Computed values

Within r²SCAN+D4, P8O15 (space group R3) is found to have a ΔE_f of -1.8 eV per atom.
Within r²SCAN+rVV10, HgSi2O4Cl2 (space group P-1) is found to have a ΔE_f of -2.3 eV per atom.
Within PBEsol+DMFT at 600 K with J = 0.8 eV and a fixed double counting, AlB2-type CrB2 (space group P6/mmm) (j: 0.8, double counting: fixed, kelvin: 600) is found to have a magnetic-ion character at the poorer band edge in DMFT, set to 0 if gapless or if a wide band determines the gap of 0.0 %.
Within DFT (r2SCAN), W2CoOsB2 (space group Pmc21) is found to have a shear modulus of 159 GPa and an E of 414 GPa.
Within r²SCAN+rVV10, KTlS (space group P21/m) is found to have a magnetic moment of 0.0 μB/atom.
Within DFT (PBE), LuAuO2 (space group R-3m) is found to have a magnetic moment of 0.0 μB/atom.
Within hybrid DFT (HSE06), KH2AsO4 (space group Fdd2) is found to have a mean atomic volume of 14 A^3/atom.
Within DFT (r2SCAN), CsFeVSe4 (space group I-4) is found to have a ρ of 4.33 g/cm^3, a ΔE vs. competing phases of 29 meV/atom and a cohesive energy of 3.78 eV per atom.